DFT results

Crystal	Space group	Case	Theory	Remark	Energy of substitution [eV]
ScZr<sub>2</sub>Rh<sub>4</sub>Zn	R-3m	point defect Au<sub>Zn</sub>, substituted fraction x = 1/4	hybrid DFT (HSE06)	doubtful: it includes the strain energy of another functional's geometry	0.26